Task: estimate the LDA result for MnTe$_{2}$ (P-3m1) (fixed VTe$_{2}$ cell).
Answer: magnetic moment 0.71 μB per atom

Task: estimate the r2SCAN-L result for B2 CoFe (Pm-3m) (+2.4% biaxial strain in the (110) plane).
Answer: magnetic moment 2.31 μB per atom
Experimentally, unstrained CoFe (Pm-3m) has a saturation moment per atom of 2.4 μB (nearly complete atomic order).

Task: estimate the LDA result for SrMoF$_{6}$ (C2/m) (biaxially strained by +0.75% in the (100) plane).
Answer: magnetic moment 0.25 μB per atom

Task: estimate the PBEsol result for V$_{3}$GeS$_{8}$ (Immm).
Answer: magnetic moment 0.12 μB per atom

Task: estimate the N12 result for NdSF (Cmme).
Answer: magnetic moment 0.00 μB per atom

Q: What does PBEsol give for SrRuTeO$_{6}$ (P312) (under 20 GPa)?
A: The magnetic moment is 0.22 μB per atom.

Task: estimate the PBEsol result for Co$_{2}$CuAl (Fm-3m) (fixed Rh$_{2}$CuAl cell).
Answer: magnetic moment 0.34 μB per atom

Task: estimate the PBEsol result for RuFeO$_{3}$ (Amm2) (remark: not the ground state).
Answer: magnetic moment 0.66 μB per atom

Task: estimate the PBEsol+SOC result for SrCo$_{2}$As$_{2}$ (I4/mmm).
Answer: magnetic moment 0.22 μB per atom

Q: What does LDA give for CuNiO2 (C2/m)?
A: The magnetic moment is 0.24 μB per atom.

Task: estimate the r2SCAN+D3(BJ)-ATM result for VSi$_{3}$C$_{4}$ (Cm).
Answer: magnetic moment 0.12 μB per atom

Q: What does WC give for EuPd$_{2}$Pt$_{2}$Ag (Imm2)?
A: The magnetic moment is 1.11 μB per atom.